reaction 3 IrCl(CO)3(g) + 13/2 SiH4(g) → Ir3Si5(s) + 3/2 SiCl2(g) + 9 CO(g) + 13 H2(g) by CCSD(T) with measured sublimation enthalpies and rev-vdW-DF2's formation energy of the solid → ΔH_298K for the reaction -2.44 eV
reaction Cu(acac)2* → Cu(acac)* + acac* on Al-terminated θ-CuAl2(001), acac: acetylacetonate by harmonic transition-state theory on r2SCAN+rVV10//rev-vdW-DF2 (remark: the same calculation in rev-vdW-DF2 missed its lab check on barriers; a bond is so stretched that an adsorbate may be little more than its pieces; the saddle has no imaginary mode on a rigid slab; the surface itself rearranges; it probably has a faster way to split) → log10(kf/s⁻¹) at 200 °C 9.0, log10(kf/s⁻¹) at 300 °C 9.6, log10(kf/s⁻¹) at 400 °C 10.0